Simulation summary

[vdW-DF2] Cd2HfTiO6 in R3: harmonic mean of the directional hole effective masses = 1.938 m₀
[LAK] C5GeSi5Sn in Pm: calculated band-gap energy = 0.00 eV